Calculated properties

formula	case	method	remark	result
interstitial O atom in the vicinity of the a-Al$_2$O$_3$/a-InGa$_3$Zn$_2$O$_8$ interface	0.9 Å into the amorphous InGa3Zn2O8 from interface 2, bonded to 1 Al + 1 In + 1 O at charge +2, bonded to 1 Ga + 1 In + 1 Zn at charge -2	TASK	one site in one model; one charge is only metastable; the glass itself may hold the carrier; not converged with the cell's size; the same calculation in HSE06 missed its lab check	transition level above valence band of amorphous InGa3Zn2O8 (+2/+1) -0.29 eV; transition level above valence band of amorphous InGa3Zn2O8 (+2/0) -0.27 eV
oxygen vacancy near the a-HfO$_2$/a-InGa$_3$Zn$_2$O$_8$ interface	4.0 Å from interface 2 in a-InGa$_3$Zn$_2$O$_8$, coordinated by 1 Ga and 3 In	HSE06 hybrid DFT	one site in one model; one charge is only metastable; the glass itself may hold the carrier; the defect moves or rebonds away from this site; includes a wider rearrangement of the stack; not converged with the cell's size; a lower structure may be missing; this method missed its lab check	transition level above valence band of amorphous InGa3Zn2O8 (+2/+1) 3.05 eV; transition level below conduction band of amorphous InGa3Zn2O8 (+2/+1) -0.19 eV; transition level above valence band of amorphous HfO2 (+2/+1) 2.86 eV; transition level below conduction band of amorphous HfO2 (+2/+1) 2.69 eV